DFT results

(2×1)-reconstructed Ge(100) surface with each dimer atom capped by a single H, etch step (*Ge)2(*GeH)GeH + F2(g) → (*Ge)2(*GeH)GeF + HF(g) (F2 replacing H), lateral cell size: 1.28 nm² | HSE06-D3(BJ)//r2SCAN+rVV10 (remark: its k-points omit Γ, so the gap may be too wide) | calculated initial thin-slab band gap including surface states 1.74 eV | HOMO level of the slab before the etch step (E_vac = 0) -5.11 eV | LUMO level of the slab before the etch step (E_vac = 0) -3.36 eV | calculated electronic band gap of the thin slab model at the end of the step, including surface states, with any evolved gas removed 1.75 eV | vacuum-referenced energy of the slab's highest occupied state after reaction and desorption of any volatile product -5.42 eV | lowest unoccupied energy level of the slab relative to vacuum after the reaction step and removal of any gaseous product -3.67 eV
OH-terminated α-cristobalite SiO2(101) with 4.9 OH nm⁻² as single silanols, reaction O-AlMeCl* + H → O-AlCl(CH2)* + H2 (hydrogen abstraction by a radical; following O-H* + AlMe2Cl → O-AlMeCl* + CH4; the grafted Al is bonded to one O and one OH of the surface), computational cell spanning 1.63 nm^2 | HSE06-D3(BJ)//r2SCAN+rVV10 | calculated band gap of the thin slab before the reaction step (surface states included) 6.39 eV | E_HOMO (slab, vs. vacuum, before reaction) -7.99 eV | vacuum-aligned lowest empty level of the slab before the surface reaction -1.60 eV | calculated thin-slab band gap including surface states at the transition state 3.08 eV | calculated gap between the highest occupied and lowest unoccupied levels of the reacted thin slab (surface states included, any gaseous product removed) 3.88 eV | vacuum-referenced highest occupied level of the reacted slab once any volatile product has desorbed -6.60 eV
β-Si3N4(0001) with 6.0 OH and 6.0 NH per nm², reaction O-H* + Si2Cl6 → O-Si(SiCl3)Cl2* + HCl (first ligand exchange; SiCl3 = trichlorosilyl), 1.50 nm² cell | HSE06-D3(BJ)//r2SCAN+rVV10 (remark: one edge is a state of the slab's back) | calculated band gap of the thin slab before the reaction step (surface states included) 5.01 eV | E_HOMO (slab, vs. vacuum, before reaction) -7.26 eV | vacuum-aligned lowest empty level of the slab before the surface reaction -2.25 eV | calculated gap between the highest occupied and lowest unoccupied levels of the reacted thin slab (surface states included, any gaseous product removed) 5.00 eV | vacuum-referenced highest occupied level of the reacted slab once any volatile product has desorbed -7.14 eV | slab LUMO energy relative to vacuum after the reaction step (any gaseous product removed) -2.14 eV
Si(100)-(2×1), with one H on each dimer atom, etch step (*Si)2(*SiH)SiF + HF(g) → (*Si)(*SiH)SiF2 + *SiH (HF breaking the Si-Si back bond; doped with P; P in place of a subsurface Si, two bonds from the site), 1.18 nm² cell | HSE06-D3(BJ)//r2SCAN+rVV10 (remark: a state is metallic, and so sensitive to the k-mesh; for very heavy doping, and the dopant's effect is uncertain by about 0.1 eV; its electronic state is in doubt; its k-points omit Γ, so the gap may be too wide) | calculated band gap of the thin slab with adsorbed products, including surface states 0.03 eV
bare bixbyite In2O3(111), etch step *InCl + HCl(g) → *InCl-Cl + H (on 1 O) (HCl splitting its H-Cl bond; once the site has reacted with 1 HCl), 1.78 nm² cell | HSE06-D3(BJ)//r2SCAN+rVV10 | calculated initial thin-slab band gap including surface states 2.38 eV | HOMO level of the slab before the etch step (E_vac = 0) -7.20 eV | LUMO level of the slab before the etch step (E_vac = 0) -4.82 eV